With LAK ΔSCF on r2SCAN geometries, we obtain for a Ga atom (with a share of the trapped electrons; neighbours O at 1.89, 1.91 and 1.94 Å; nearest metal Zn at 2.55 Å; 1.39 Å from the defect) at an O vacancy (charge 0; the missing O was bonded to 2 In, 1 Ga and 1 Zn; nearest metals Ga at 1.4 Å, Zn at 1.6 Å, In at 2.5 Å, In at 2.9 Å and Ga at 3.1 Å) in amorphous InGaZnO4 of low density (5.53 g/cm³) (remark: not checked against measurements; a learned potential made the glass) a core-level Ga 2p binding-energy shift (relative to its element's mean in the defect-free film) of -0.30 eV.
With r2SCAN ΔSCF, we obtain for the (Oᵢ + Oᵢ) complex in monoclinic Ga₂O₃ (charge +2, on the O site with 3 Ga at 1.84 to 1.94 Å, atom: Ga with 4 O at 1.79 to 2.08 Å, 2.6 Å from the defect) (remark: such values missed their lab check, which had only other elements) a core-level Ga 2p binding-energy shift (relative to the same site in the perfect crystal) of 1.39 eV, a core-level Ga 2p binding-energy shift (relative to the mean over Ga's sites in the perfect crystal) of 1.43 eV, an initial-state part of the Ga 2p shift (relative to the same site in the perfect crystal) of 1.44 eV and a final-state (screening) part of the Ga 2p shift (relative to the same site in the perfect crystal) of -0.05 eV.
Calculations on the Sb_N defect in GaN (charge 0, atom: Ga with 3 N at 1.94 Å and 1 Sb at 2.37 Å, 2.4 Å from the defect) with HSE06 ΔSCF on r2SCAN geometries (remark: such values missed their lab check, which had only other elements) yield a core-level Ga 2p binding-energy shift (relative to the perfect crystal) of -0.16 eV.
Calculations on a metal with a share of the trapped electrons at interstitial H (charge -1; with two electrons trapped on metals) in amorphous gallium-zinc oxide (1:1 Ga:Zn) with LAK ΔSCF on r2SCAN geometries (remark: not checked against measurements; a learned potential made the glass; without the cell's charged background, about 0.2 eV higher per unit of positive charge; some sites may ionize in a larger cell; most sites include a lasting rearrangement of the glass; most sites are probably less stable than at charge +1) yield a core-level Ga 2p binding-energy shift (relative to its element's mean in the defect-free film, mean over 6 sites where that is Ga) of -0.43 eV, a core-level Ga 2p binding-energy shift (relative to its element's mean in the defect-free film, lowest of 6 sites where that is Ga) of -0.96 eV, a core-level Ga 2p binding-energy shift (relative to its element's mean in the defect-free film, highest of 6 sites where that is Ga) of -0.13 eV, a core-level Zn 2p binding-energy shift (relative to its element's mean in the defect-free film, mean over 10 sites where that is Zn) of -0.24 eV, a core-level Zn 2p binding-energy shift (relative to its element's mean in the defect-free film, lowest of 10 sites where that is Zn) of -0.80 eV and a core-level Zn 2p binding-energy shift (relative to its element's mean in the defect-free film, highest of 10 sites where that is Zn) of 0.34 eV.